DFT results

We ran the study of a defect (r2SCAN, against HSE06's band edges) on Be in an interstitial position in orthorhombic MgF2 (magnesium fluoride) (Pbcn) and found that its defect's formation energy in mid-gap, under the growth that favours it is -0.82 eV and its interstitial's formation energy in mid-gap, from its element is -0.82 eV.
We ran the study of a defect (r2SCAN, against HSE06's band edges) on interstitial H in AgCuGa2O4 (P-6m2) and found that its defect's formation energy in mid-gap, under the growth that favours it is 1.46 eV.
When a Mg dopant on a Sc site in orthorhombic Sc6Ba5O14 (Cmc21) is calculated with the study of a defect (r2SCAN, against HSE06's band edges), the defect's formation energy in mid-gap, under the growth that favours it is -0.11 eV.
When the O self-interstitial in monoclinic LuTaO4 (lutetium tantalate) (P2/c) is calculated with the study of a defect (r2SCAN, against HSE06's band edges), the defect's formation energy in mid-gap, under the growth that favours it is 2.08 eV and the interstitial's formation energy in mid-gap, from its element is 0.98 eV.
We ran the study of a defect (r2SCAN+rVV10, against HSE06's band edges) on Li in an interstitial position in cubic In4AsP3 (P-43m) and found that its defect's formation energy in mid-gap, under the growth that favours it is -0.05 eV and its interstitial's formation energy in mid-gap, from its element is -0.98 eV.
When H in an interstitial position in monoclinic Sn3GeO5 (P21) is calculated with the study of a defect (r2SCAN, against HSE06's band edges), the defect's formation energy in mid-gap, under the growth that favours it is 1.34 eV.
When a Ge dopant on a Sb site in cubic Al4Sb3As (P-43m) is calculated with the study of a defect (r2SCAN+rVV10, against HSE06's band edges), the defect's formation energy in mid-gap, under the growth that favours it is 0.20 eV.
When Sb on Te's site in SnGeTe2 (Pm) is calculated with the study of a defect (r2SCAN+rVV10, against HSE06's band edges), the defect's formation energy in mid-gap, under the growth that favours it is 0.32 eV and the defect's formation energy in mid-gap on its cheapest site, under the growth that favours it is 0.32 eV.
We ran the study of a defect (r2SCAN, against HSE06's band edges) on Cl in an interstitial position in rhombohedral NiSi64 (R-3m) and found that its defect's formation energy in mid-gap, under the growth that favours it is 3.98 eV and its interstitial's formation energy in mid-gap, from its element is 2.17 eV.
When Br in an interstitial position in monoclinic Sb3AsTe6 (P21/m) is calculated with the study of a defect (r2SCAN+rVV10, against HSE06's band edges), the defect's formation energy in mid-gap, under the growth that favours it is 1.12 eV.
We ran the study of a defect (r2SCAN, against HSE06's band edges) on Al on Ti's site in BaTi5O11 (P21/c) and found that its defect's formation energy in mid-gap, under the growth that favours it is 0.37 eV.
When Be in an interstitial position in rhombohedral HgMgTe2 (R3m) is calculated with the study of a defect (r2SCAN+rVV10, against HSE06's band edges), the defect's formation energy in mid-gap, under the growth that favours it is 1.27 eV and the interstitial's formation energy in mid-gap, from its element is 0.67 eV.
We ran the study of a defect (r2SCAN, against HSE06's band edges) on As on Se's site in Zn8Se7S (F-43m) and found that its defect's formation energy in mid-gap, under the growth that favours it is 0.55 eV and its defect's formation energy in mid-gap on its cheapest site, under the growth that favours it is 0.55 eV.
We ran the study of a defect (r2SCAN, against HSE06's band edges) on a Tl dopant on an Al site in rhombohedral Al2CO (aluminum monoxycarbide) (R-3m) and found that its defect's formation energy in mid-gap, under the growth that favours it is 3.19 eV and its defect's formation energy in mid-gap on its cheapest site, under the growth that favours it is 3.19 eV.
We ran the study of a defect (r2SCAN, against HSE06's band edges) on interstitial Al in GaAl3O6 (P-1) and found that its defect's formation energy in mid-gap, under the growth that favours it is 4.59 eV and its interstitial's formation energy in mid-gap, from its element is 1.36 eV.
We ran the study of a defect (r2SCAN, against HSE06's band edges) on a Pt dopant on an Ag site in triclinic CuAg2AsO4 (P1) and found that its defect's formation energy in mid-gap, under the growth that favours it is 1.51 eV.
When Ga on the O site in orthorhombic GaO (gallium monoxide) (Imm2) is calculated with the study of a defect (r2SCAN, against HSE06's band edges), the defect's formation energy in mid-gap, under the growth that favours it is 2.60 eV.
We ran the study of a defect (r2SCAN, against HSE06's band edges) on a Sb dopant on a S site in monoclinic Be2MgS3 (Cc) and found that its defect's formation energy in mid-gap, under the growth that favours it is 1.82 eV.
When C in an interstitial position in coesite (silica) (C2/c) is calculated with the study of a defect (r2SCAN, against HSE06's band edges), the defect's formation energy in mid-gap, under the growth that favours it is 5.49 eV and the interstitial's formation energy in mid-gap, from its element is 5.49 eV.
When Be in an interstitial position in orthorhombic AgTaP4O13 (P212121) is calculated with the study of a defect (r2SCAN, against HSE06's band edges, with one trapped carrier's self-interaction removed), the defect's formation energy in mid-gap, under the growth that favours it is 1.86 eV and the interstitial's formation energy in mid-gap, from its element is -2.81 eV.
When a F dopant on an O site in cubic La3Ga5O12 (lanthanum gallium garnet) (Ia-3d) is calculated with the study of a defect (r2SCAN, against HSE06's band edges, with one trapped carrier's self-interaction removed), the defect's formation energy in mid-gap, under the growth that favours it is -0.14 eV and the defect's formation energy in mid-gap on its cheapest site, under the growth that favours it is -0.14 eV.
We ran the study of a defect (r2SCAN, against HSE06's band edges) on Mg in an interstitial position in α-yttrium disilicate and found that its defect's formation energy in mid-gap, under the growth that favours it is 0.14 eV and its interstitial's formation energy in mid-gap, from its element is -1.40 eV.
We ran the study of a defect (r2SCAN+rVV10, against HSE06's band edges) on Cu on Hg's site in cinnabar (HgS) (P3221) and found that its defect's formation energy in mid-gap, under the growth that favours it is 0.80 eV.
We ran the study of a defect (r2SCAN, against HSE06's band edges) on Si in an interstitial position in orthorhombic Ta3N5 (tantalum(V) nitride) (Cmcm) and found that its defect's formation energy in mid-gap, under the growth that favours it is 0.16 eV and its interstitial's formation energy in mid-gap, from its element is -1.47 eV.